Q: What does GGA-PBEsol give for SiSn (P3m1)?
A: The density is 4.535 g/cm³, the mean distance to the nearest neighbour is 2.592 Å, the lattice constant a is 4.232 Å, the lattice constant c is 17.33 Å and the mean distance from the Sn site to its 4 nearest neighbours is 2.594 Å.

Task: estimate the PET-MAD-S 1.6 (machine-learned potential) result for In3PSb2 (I4/mmm).
Answer: volume 25.7 Å³/atom

Q: What does SevenNet-l3i5 (machine-learned potential) give for Pb₃Zr (I4/mmm)?
A: The elastic constant C11 is 76.28 GPa, the elastic constant C12 is 80.14 GPa, the elastic constant C13 is 39.47 GPa, the elastic constant C33 is 79.96 GPa and the elastic constant C44 is 6.39 GPa.

Task: estimate the GGA-PBE result for Ca₃BAsO₃ (P6₃/mmc).
Answer: density 3.058 g/cm³, mean distance to the nearest neighbour 1.979 Å, lattice constant a 5.114 Å, lattice constant c 12.18 Å and mean distance from the Ca site to its first shell of neighbours 2.459 Å